Simulation summary

At the HSE06 hybrid DFT level, a hafnium interstitial defect in diamond cubic silicon [Fd-3m] (at the energy minimum of the migration path) (remark: the same calculation in r2SCAN missed its lab check) shows a relaxation volume (charge state +1, electron reservoir at the VBM) of 14.0 Å³ and a ΔV_rel (q = +1, E_F = E_C) of 11.1 Å³.